Calculated properties

crystal  space group  case  theory  remark  result
Mg3In  P6_3/mmc, #194  Ge substituting for In, 1 in 12  vdW-DF2  -  density of states within about 0.4 eV of the Fermi energy 0.429 states/eV per atom
Sc5Sn2Sb  I4/mcm, #140  neutral interstitial H atom, 32-atom cell  v2-sregTM  -  density of states within about 0.4 eV of the Fermi energy 1.093 states/eV per atom
BaMg2Au  R3m, #160  Cd substituting for Au, 1 in 8  PBEsol  -  density of states within about 0.4 eV of the Fermi energy 0.716 states/eV per atom
AuAg2In  I-4m2, #119  Hg substituting for In, 1 in 8  OFR2  -  density of states within about 0.4 eV of the Fermi energy 0.313 states/eV per atom
Sr6Ga9Al13Zn2  C2, #5  middle pair  PBEsol  -  density of states within about 0.4 eV of the Fermi energy 0.258 states/eV per atom
Pt10GeSi4  C2/m, #12  Cu substituting for Pt (next to 1 Ge, 6 Pt and 3 Si), 10% Cu  HSE06  -  density of states within about 0.4 eV of the Fermi energy 0.218 states/eV per atom
SrCu2AsSb  P4/nmm  Sn substituting for Sb, 1 in 8  TASK  -  density of states within about 0.4 eV of the Fermi energy 0.324 states/eV per atom
Li3Ca2Sc3  Amm2  -  PBEsol  -  density of states within about 0.4 eV of the Fermi energy 1.357 states/eV per atom; ω_max(Γ) of the simulation cell 320.5 cm⁻¹
Sr2MgAu4Si3  P-4m2  neutral Au interstitial, 40-atom cell  PBEsol  -  density of states within about 0.4 eV of the Fermi energy 0.370 states/eV per atom
MnAu5In  P4/mmm  neutral In vacancy, 28-atom cell  HSE06  -  density of states within about 0.4 eV of the Fermi energy 0.293 states/eV per atom; total magnetic moment per cell 19.08 μB; maximum local spin moment 4.610 μB
La3Rh2C2N3  I4/mmm, #139  neutral vacant La site (13-fold site), 50-atom cell  HSE06  -  density of states within about 0.4 eV of the Fermi energy 0.198 states/eV per atom
TaRhCoZn  F-43m  neutral Zn vacancy, 32-atom cell  r2SCAN+rVV10  -  density of states within about 0.4 eV of the Fermi energy 0.390 states/eV per atom; spin polarisation in the vicinity of the Fermi level 68.79 %; total magnetic moment per cell 6.211 μB; maximum local spin moment 1.175 μB
MgV2O4  I41/amd  Sn substituting for V, 1 in 8  PBEsol  not the ground state  density of states within about 0.4 eV of the Fermi energy 0.505 states/eV per atom; spin polarisation in the vicinity of the Fermi level 80.34 %; total magnetic moment per cell 14.92 μB; maximum local spin moment 1.783 μB
Sn2Si5C6Ge  Cm, #8  Ga substituting for Si (site 2 of 5), 10% Ga  r2SCAN  -  density of states within about 0.4 eV of the Fermi energy 0.037 states/eV per atom
Pt2PdTe6  P-31m, #162  -  MN15-L  -  density of states within about 0.4 eV of the Fermi energy 0.371 states/eV per atom
Nb3Cu  P4/nmm, #129  neutral vacant Cu site, 32-atom cell  PBEsol  -  density of states within about 0.4 eV of the Fermi energy 0.909 states/eV per atom